{"formula": "SnPAsO6", "sg": "P312", "xc": "HSE06", "bulk modulus K [GPa]": 144}